{"compound": "K2CdAsH", "space_group": "P21/m", "system": "neutral O interstitial, 30-atom cell, from the pure elements", "method": "r2SCAN", "formation enthalpy [eV]": -3.45}
{"compound": "Sr4Zn", "space_group": "I4/mmm", "system": "neutral Zn interstitial, 25-atom cell, Zn-rich", "method": "HSE06", "remark": "doubtful: it includes the strain energy of another functional's geometry", "formation enthalpy [eV]": 0.25}
{"compound": "Rb₂CoNi₂S₄", "space_group": "Fmmm", "system": "neutral sulfur self-interstitial (Sᵢ), 36-atom simulation cell, with respect to the elemental phases", "method": "r2SCAN", "formation enthalpy [eV]": 0.72}
{"compound": "Ti₆Al₂N", "space_group": "Fm3̄m", "system": "neutral aluminum vacancy defect (Vac_Al), 36-atom simulation cell, with respect to the elemental phases", "method": "r2SCAN+D3(BJ)-ATM", "formation enthalpy [eV]": 4.12}
{"compound": "CsNa2Bi", "space_group": "Pmmn", "system": "neutral Cs vacancy, 32-atom cell, from the pure elements", "method": "optB88-vdW", "remark": "doubtful: it includes the strain energy of another functional's geometry", "formation enthalpy [eV]": 1.84}
{"compound": "Nb₅Fe₄Si₄", "space_group": "I4/m", "system": "neutral iron on the silicon site (Fe_Si), 26-atom simulation cell, with respect to the elemental phases", "method": "HSE06", "remark": "doubtful: it includes the strain energy of another functional's geometry", "formation enthalpy [eV]": -5.48}
{"compound": "In₅Al₃PSb₇", "space_group": "Pm", "system": "neutral indium vacancy defect (Vac_In) (site 5 of 5), 32-atom simulation cell, with respect to the elemental phases", "method": "r2SCAN", "remark": "doubtful", "formation enthalpy [eV]": 2.48}
{"compound": "NbPt₆Ga", "space_group": "P4/mmm", "system": "neutral platinum on the gallium site (Pt_Ga), 32-atom simulation cell, with respect to the elemental phases", "method": "HSE06", "remark": "doubtful: it includes the strain energy of another functional's geometry", "formation enthalpy [eV]": 2.16}
{"compound": "Ti₃In", "space_group": "Pm3̄n", "system": "neutral titanium on the indium site (Ti_In), in the indium-rich limit, using a cell of 32 atoms", "method": "PET-MAD-S 1.6 (machine-learned potential)", "formation enthalpy [eV]": 1.21}
{"compound": "Ta₄CoSi", "space_group": "P4/mcc", "system": "neutral silicon vacancy defect (Vac_Si), 24-atom simulation cell, with respect to the elemental phases", "method": "PET-MAD-S 1.6 (machine-learned potential)", "formation enthalpy [eV]": 3.08}
{"compound": "KMgAuSe2", "space_group": "P2/c", "system": "neutral K vacancy, 30-atom cell, from the pure elements", "method": "PBEsol", "remark": "doubtful: it relaxed to a cell whose proportions differ from the given one's by over 8%", "formation enthalpy [eV]": 3.04}
{"compound": "LaAg₄Sn", "space_group": "F4̄3m", "system": "neutral tin on the silver site (Sn_Ag), 24-atom simulation cell, with respect to the elemental phases", "method": "HSE06", "remark": "doubtful: it includes the strain energy of another functional's geometry", "formation enthalpy [eV]": 0.34}
{"compound": "Pb5SnTe6", "space_group": "P2/m", "system": "neutral Pb-on-Te antisite (site 4 of 4), 24-atom cell, from the pure elements", "method": "PET-OMAD-S (machine-learned potential)", "formation enthalpy [eV]": 1.70}
{"compound": "Sc₄VRu₅", "space_group": "P4/mmm", "system": "neutral ruthenium on the vanadium site (Ru_V), 40-atom simulation cell, with respect to the elemental phases", "method": "r2SCAN", "formation enthalpy [eV]": 1.85}
{"compound": "ZrNi₄Ag", "space_group": "F4̄3m", "system": "neutral silver vacancy defect (Vac_Ag), 24-atom simulation cell, with respect to the elemental phases", "method": "rVV10", "formation enthalpy [eV]": 1.62}
{"compound": "Hf₂TiVO₈", "space_group": "Pmmm", "system": "neutral oxygen vacancy defect (Va_O) (next to 1 Hf and 2 Ti), 36-atom simulation cell, with respect to the elemental phases", "method": "PBEsol", "formation enthalpy [eV]": 4.43}
{"compound": "In₄Se₃S", "space_group": "Imm2", "system": "neutral indium self-interstitial (Inᵢ), 32-atom simulation cell, with respect to the elemental phases", "method": "SevenNet-0+D3(BJ) (machine-learned potential)", "remark": "doubtful: the cells may differ in a second way, such as a distortion that only some of them made, so their differences needn't come from the stated change", "formation enthalpy [eV]": 0.53}
{"compound": "Ba9Ge4O", "space_group": "C2/m", "system": "neutral Ge interstitial, 28-atom cell, from the pure elements", "method": "PBEsol", "remark": "doubtful: it relaxed to a cell whose proportions differ from the given one's by over 8%", "formation enthalpy [eV]": -0.15}
{"compound": "Co₃Te₄", "space_group": "R3̄m", "system": "neutral cobalt vacancy defect (Vac_Co) (next to 6 Te), in the cobalt-rich limit, using a cell of 28 atoms", "method": "PET-OMat-S (machine-learned potential)", "remark": "doubtful: it includes the strain energy of another functional's geometry", "formation enthalpy [eV]": 1.47}
{"compound": "NaBaHgBi", "space_group": "F4̄3m", "system": "neutral sodium vacancy defect (Vac_Na), 32-atom simulation cell, with respect to the elemental phases", "method": "HSE06", "remark": "doubtful: it includes the strain energy of another functional's geometry", "formation enthalpy [eV]": 1.74}
{"compound": "Ti3MoAl2", "space_group": "P-3m1", "system": "neutral Mo-on-Al antisite, 54-atom cell, from the pure elements", "method": "LDA", "remark": "doubtful: it includes the strain energy of another functional's geometry", "formation enthalpy [eV]": 0.30}
{"compound": "Al₇P₂As₅", "space_group": "Imm2", "system": "neutral arsenic vacancy defect (Vac_As) (site 3 of 3), 28-atom simulation cell, with respect to the elemental phases", "method": "HSE06", "formation enthalpy [eV]": 4.50}
{"compound": "BaPb2Ti3O9", "space_group": "Pm", "system": "neutral Ba-on-Pb antisite (site 1 of 2), 30-atom cell, from the pure elements", "method": "PBEsol", "formation enthalpy [eV]": -4.21}
{"compound": "Hf2AsP", "space_group": "P63/mmc", "system": "neutral As vacancy, 32-atom cell, from the pure elements", "method": "rVV10", "remark": "doubtful: it includes the strain energy of another functional's geometry", "formation enthalpy [eV]": 3.52}
{"compound": "Ra2ZrO4", "space_group": "I4/mmm", "system": "neutral Ra vacancy, 35-atom cell, from the pure elements", "method": "optB86b-vdW", "remark": "doubtful: it includes the strain energy of another functional's geometry", "formation enthalpy [eV]": 7.82}
{"compound": "Ba2Ga3Al4Ge", "space_group": "P-4m2", "system": "neutral Ga-on-Al antisite (site 3 of 3), 40-atom cell, from the pure elements", "method": "r2SCAN+SOC", "remark": "doubtful: it includes the strain energy of another functional's geometry", "formation enthalpy [eV]": -0.15}
{"compound": "In2Al3PAs4", "space_group": "I-4m2", "system": "neutral Al vacancy (next to 2 As and 2 P), 30-atom cell, from the pure elements", "method": "r2SCAN", "formation enthalpy [eV]": 4.89}
{"compound": "MgZnTe2", "space_group": "Pnma", "system": "neutral Te vacancy (next to 1 Mg and 3 Zn), 32-atom cell, from the pure elements", "method": "PBEsol", "formation enthalpy [eV]": 2.71}
{"compound": "ScRhCoIn", "space_group": "F-43m", "system": "neutral Co vacancy, 32-atom cell, from the pure elements", "method": "r2SCAN+rVV10", "formation enthalpy [eV]": 0.27}
{"compound": "Ir₂Cu₃Al₃", "space_group": "P3m1", "system": "neutral iridium vacancy defect (Vac_Ir) (next to 6 Al and 5 Cu), 32-atom simulation cell, with respect to the elemental phases", "method": "MACE-MPA-0 (machine-learned potential)", "formation enthalpy [eV]": 1.71}
{"compound": "Ti₄AlSiN₂", "space_group": "P6̄m2", "system": "neutral nitrogen vacancy defect (Vac_N), 32-atom simulation cell, with respect to the elemental phases", "method": "r2SCAN", "formation enthalpy [eV]": 4.62}
{"compound": "YPdBC", "space_group": "P4/nmm", "system": "neutral Pd-on-Y antisite, 32-atom cell, from the pure elements", "method": "HSE06", "remark": "doubtful: it includes the strain energy of another functional's geometry", "formation enthalpy [eV]": 4.95}